{"formula": "decomposition of SiH₃N(CH₃)₂* to N(CH₃)₂* + SiH₃* on CO-covered Co/Si-terminated CoSi(100) at 3.4 CO/nm²", "case": "surface cell area 1.17 nm²", "xc": "harmonic transition-state theory on r²SCAN+rVV10//rev-vdW-DF2", "remark": "the same calculation in rev-vdW-DF2 missed its lab check on clean surfaces' barriers; the energy of spin polarization is rev-vdW-DF2's; only an estimate, as no saddle converged; the slab's lower magnetic state isn't used; may be too fast, as any rise to the separated fragments isn't counted", "log10 of the reaction probability per collision from the gas (300 °C, if the layer doesn't block it)": 0.0}
{"formula": "dissociation of adsorbed N₂H₄ into 2 adsorbed NH₂ on Rh(211) with 2.8 preadsorbed CH₂CHCH₂ per nm²", "case": "surface cell area 1.07 nm²", "xc": "harmonic transition-state theory on rev-vdW-DF2", "remark": "this method missed its lab check on clean surfaces' barriers; any barrier to entering the layer is left out", "log10 of the reaction probability per collision from the gas (300 °C, if the layer doesn't block it)": 0.0}
{"formula": "*CH₃OH → *CH₃O + *H on CO*-precovered Ru(0001), 9.8 CO* nm⁻²", "case": "surface cell area 1.02 nm²", "xc": "harmonic transition-state theory on optB88-vdW//rev-vdW-DF2", "remark": "the same calculation in rev-vdW-DF2 missed its lab check on clean surfaces' barriers; the barrier may be too high, as the path starts above the reactants' lowest state; any barrier to entering the layer is left out", "log10 of the reaction probability per collision from the gas (300 °C, if the layer doesn't block it)": -3.4}
{"formula": "the reaction AlH(CH3)2* → Al(CH3)2* + H* on Al-terminated γ-TiAl(110) precovered with 3.7 CH3CH(CH3)O per nm²", "case": "1.37 nm² cell", "xc": "harmonic transition-state theory on r²SCAN+rVV10//rev-vdW-DF2", "remark": "the same calculation in rev-vdW-DF2 missed its lab check on clean surfaces' barriers; the layer rearranges into a higher form than its reference, and a lower one may exist; the search may have missed a lower arrangement of the layer; the barrier may be far too high, as the top wasn't joined to the reactant; any barrier to entering the layer is left out; no saddle, as the path falls straight to the products; the slab's lower magnetic state isn't used; further bonds break past the saddle", "log10 of the reaction probability per collision from the gas (300 °C, if the layer doesn't block it)": 0.0}